Within GGA-PBEsol, Ag4Zn2Ga5 (space group C2/m) is found to have a lowest zone-centre optic mode frequency (negative when imaginary) of 32.57 cm-1. Within GGA-PBEsol, HfZrMoZn (space group P4mm) is found to have a lowest zone-centre optic mode frequency (negative when imaginary) of 99.08 cm-1. CoNiGeSi (space group No. 25) was studied in GGA-PBEsol, where its lowest zone-centre optic mode frequency (negative when imaginary) equals 148.1 cm-1. Within SevenNet-0 (machine-learned potential), Bi3Se3O (space group P63/m) is found to have a lowest zone-centre optic mode frequency (negative when imaginary) of -27.89 cm-1. MgRuIn2 (space group No. 63) was studied in GGA-PBEsol, where its lowest zone-centre optic mode frequency (negative when imaginary) equals 75.43 cm-1. HfZr3NbN5 (space group I4mm) was studied in GGA-PBEsol, where its lowest zone-centre optic mode frequency (negative when imaginary) equals 95.10 cm-1. Y3Cu4Si2 (space group No. 12) was studied in GGA-PBEsol, where its lowest zone-centre optic mode frequency (negative when imaginary) equals 47.32 cm-1. SrReO3 (space group No. 12) was studied in GGA-PBEsol, where its lowest zone-centre optic mode frequency (negative when imaginary) equals 86.83 cm-1. Within GGA-PBEsol, Cd2Zn3S4Se (space group No. 119) is found to have a lowest zone-centre optic mode frequency (negative when imaginary) of 38.08 cm-1. Al2Si2P3Br3 (space group No. 157) was studied in PET-OMAD-S+D3(BJ) (machine-learned potential), where its lowest zone-centre optic mode frequency (negative when imaginary) equals 81.81 cm-1. Li2HCl (space group No. 166) was studied in PET-OMat-S+D3(BJ) (machine-learned potential), where its lowest zone-centre optic mode frequency (negative when imaginary) equals 225.8 cm-1. Within SevenNet-0 (machine-learned potential), Fe4GaAl5 (space group No. 123) (remark: doubtful: it relaxed to a cell whose proportions differ from the given one's by over 8%) is found to have a lowest zone-centre optic mode frequency (negative when imaginary) of 32.87 cm-1. HfVSe4 (space group No. 11) was studied in rVV10, where its lowest zone-centre optic mode frequency (negative when imaginary) equals 45.45 cm-1. VIrCoAl (space group No. 216) was studied in GGA-PBEsol, where its lowest zone-centre optic mode frequency (negative when imaginary) equals 183.2 cm-1. Y5Bi4S (space group No. 87) was studied in GGA-PBEsol, where its lowest zone-centre optic mode frequency (negative when imaginary) equals 36.68 cm-1. CuHgInTe3 (space group No. 8) was studied in PET-OMat-S (machine-learned potential), where its lowest zone-centre optic mode frequency (negative when imaginary) equals 27.56 cm-1.